At the hybrid DFT (HSE06) level, an As dangling bond (backed by two Ga) with added OH near the interface of Al2O3 on As-terminated GaAs(001) (0.7 Å into the GaAs from interface 1, the upper As-terminated (001) face of GaAs against Al2O3) (remark: one site in one model; the site was built around H, so may be tight; a lower structure may be missing; the passivant doesn't stay bonded at the defect; the defect moves or rebonds away from this site; not checked against measurements) shows an energy of the passivation reaction with O<sub>2</sub> and H<sub>2</sub> molecules as atom reservoirs, Fermi level at the mid-gap of GaAs, exothermic < 0 of -3.48 eV and a ΔE<sub>pass</sub> for H<sub>2</sub>O → 1/2 H<sub>2</sub> passivation (exothermic < 0), E<sub>F</sub> at midgap of GaAs of -0.87 eV.
According to DFT (r2SCAN), an O dangling bond (backed by one Si) with added OH near the interface of SiO2 on the polar faces of 4H-SiC (3.3 Å into the amorphous SiO2 from interface 1, the Si face, (0001), of 4H-SiC against SiO2) (remark: one site in one model; the site was built around H, so may be tight; a lower structure may be missing; not checked against measurements) has a passivation reaction energy (negative if exothermic) exchanging atoms with O2 molecules and H2 molecules (Fermi level at mid-gap of 4H-SiC) of -1.01 eV and a passivation energy E<sub>pass</sub> (H<sub>2</sub>O in, 1/2 H<sub>2</sub> out, negative = exothermic) at midgap Fermi level of 4H-SiC of 1.48 eV.